Computed values

Within HSE06, SrMg2Sb2 [P-3m1] (carriers: electrons) is found to have a minimum vertical separation between the two lowest conduction bands near the CBM (HSE06, up to 5 eV) of 1.11 eV.
Within HSE06, SrNb2O6 [P21/c] is found to have a minimum vertical separation between the two lowest conduction bands near the CBM (HSE06, up to 5 eV) of 0.09 eV.
cubic lead(II) zirconate [Pm-3m] was studied in HSE06, where its minimum vertical separation between the two lowest conduction bands near the CBM (HSE06, up to 5 eV) equals 1.93 eV.
ordered Cd0.5Zn0.5S [P-4m2] (carriers: electrons) was studied in HSE06, where its minimum vertical separation between the two lowest conduction bands near the CBM (HSE06, up to 5 eV) equals 1.91 eV.
Within HSE06, Cd2SiO4 (cadmium orthosilicate) [Pnma] is found to have a minimum vertical separation between the two lowest conduction bands near the CBM (HSE06, up to 5 eV) of 1.50 eV.
Within HSE06, ZrTaN3 [Pnma] (carriers: electrons) is found to have a minimum vertical separation between the two lowest conduction bands near the CBM (HSE06, up to 5 eV) of 0.81 eV.
Within HSE06, AcAlO3 [Pm-3m] is found to have a minimum vertical separation between the two lowest conduction bands near the CBM (HSE06, up to 5 eV) of 0.00 eV.
Within HSE06, BaSrZr2O6 [P4/mmm] is found to have a minimum vertical separation between the two lowest conduction bands near the CBM (HSE06, up to 5 eV) of 0.00 eV.
Within HSE06, SnSb12O20 [I23] is found to have a minimum vertical separation between the two lowest conduction bands near the CBM (HSE06, up to 5 eV) of 0.20 eV.
Within HSE06, β-trisilicon tetranitride [P63/m] is found to have a minimum vertical separation between the two lowest conduction bands near the CBM (HSE06, up to 5 eV) of 0.36 eV.
Within HSE06, Y3WO7 [C2221] (remark: without spin-orbit coupling) is found to have a minimum vertical separation between the two lowest conduction bands near the CBM (HSE06, up to 5 eV) of 0.54 eV.
Within HSE06, NdGaO3 (neodymium gallium oxide) [Pnma] (remark: without spin-orbit coupling) is found to have a minimum vertical separation between the two lowest conduction bands near the CBM (HSE06, up to 5 eV) of 1.04 eV.
calcite-type GaBO3 [R-3c] was studied in HSE06, where its minimum vertical separation between the two lowest conduction bands near the CBM (HSE06, up to 5 eV) equals 2.14 eV.
rhombohedral LaAlO3 [R-3c] was studied in HSE06, where its minimum vertical separation between the two lowest conduction bands near the CBM (HSE06, up to 5 eV) equals 0.00 eV.
Within HSE06, Ga2Si2O7 [P21/c] is found to have a minimum vertical separation between the two lowest conduction bands near the CBM (HSE06, up to 5 eV) of 1.90 eV.
Within HSE06, BaSb2O6 (barium metaantimonate) [P-31m] is found to have a minimum vertical separation between the two lowest conduction bands near the CBM (HSE06, up to 5 eV) of 2.87 eV.
Within HSE06, Zn2GeO4 (zinc orthogermanate) [Pnma] is found to have a minimum vertical separation between the two lowest conduction bands near the CBM (HSE06, up to 5 eV) of 1.86 eV.
Ba3P6O6N8 [P-3] was studied in HSE06, where its minimum vertical separation between the two lowest conduction bands near the CBM (HSE06, up to 5 eV) equals 0.23 eV.
Within HSE06, Zn2InPN4 [I-4] is found to have a minimum vertical separation between the two lowest conduction bands near the CBM (HSE06, up to 5 eV) of 1.85 eV.
orthorhombic perovskite lanthanum gallium oxide was studied in HSE06, where its minimum vertical separation between the two lowest conduction bands near the CBM (HSE06, up to 5 eV) equals 0.69 eV.
Within HSE06, B6P (boron subphosphide) [R-3m] (carriers: electrons) is found to have a minimum vertical separation between the two lowest conduction bands near the CBM (HSE06, up to 5 eV) of 1.33 eV.
Within HSE06, clinopyroxene calcium magnesium disilicate is found to have a minimum vertical separation between the two lowest conduction bands near the CBM (HSE06, up to 5 eV) of 1.93 eV.
Within HSE06, Mg3MoO6 [R-3] (carriers: electrons) is found to have a minimum vertical separation between the two lowest conduction bands near the CBM (HSE06, up to 5 eV) of 0.02 eV.
Within HSE06, CdSiN2 [Pna21] is found to have a minimum vertical separation between the two lowest conduction bands near the CBM (HSE06, up to 5 eV) of 2.60 eV.